DFT results

1. gallium aluminum indium nitride Ga6AlInN8 (Pm, no. 6): DFT (PBE) energy of mixing from Ga3AlN4 and Ga3InN4 in the Pmc21 structure 13.47 meV/atom